formula & symmetry & system & functional & remark & result \\
\hline
(1 0 0) tetragonal CoTi4 surface & I4/m, #87 & 14.0 Å film & DFT (LDA) & doubtful: it includes the strain energy of another functional's geometry & surface formation energy 2.33 J m-2 \\
tetragonal CrGaPt6 & P4/mmm, #123 & substitutional Mn impurity at the Ga site, 1 in 4 & MACE-MPA-0 (machine-learned potential) & - & substitution energy E_sub 0.32 eV \\
monoclinic Al4CoNiPt4Ti2 & Cm, #8 & - & MACE-MPA-0 (machine-learned potential) & - & Hill shear modulus 62.48 GPa; VRH Young's modulus 167.5 GPa; highest phonon frequency at q = 0 for the cell used in the calculation 354.5 cm⁻¹; alloy formation enthalpy from the Amm2 parent compounds TiCoPt2Al2 and TiNiPt2Al2 -1.200 meV/atom; polycrystalline Poisson's ratio ν (Hill average) 0.341; polycrystalline longitudinal sound velocity 4.929 km/s \\
orthorhombic ordered Mo0.5W0.5PtPd & Pmm2, #25 & - & MS1 & doubtful: it includes the strain energy of another functional's geometry & formation energy from the elements -0.31 eV/atom \\
cubic Hf6NZr2 & Fm-3m, #225 & substitutional W impurity at the Hf site, 1 in 24 & PET-OMat-S (machine-learned potential) & - & substitution energy E_sub 1.08 eV \\
Heusler AlNi2Sc & - & - & HSE12 & - & near-Fermi-level density of states (DOS, window half-width ≈ 0.4 eV) 0.402 states/eV per atom \\
orthorhombic Al3Hf2Sc & Imma, #74 & - & DFT-HSE06 & doubtful: it includes the strain energy of another functional's geometry & formation energy from the elements -0.40 eV/atom \\
tetragonal AtNTh & P4/nmm, #129 & two-dimensional structure, 3 layers & rVV10 & - & cleavage energy Ecl 0.38 J m-2 \\